Calculated properties

At the DFT (PBEsol) level, orthorhombic TiNb<sub>2</sub>Ge [Cmcm] shows a Θ<sub>D</sub> (elastic) of 350.7 K.

According to HSE06 hybrid DFT, triclinic ZnCd<sub>4</sub>S<sub>4</sub>Se [P1] (-1% [010] uniaxial strain) has a distance from S to its farthest first-shell neighbor of 2.555 Å and a mean ε<sub>trans</sub> of 0.337 %.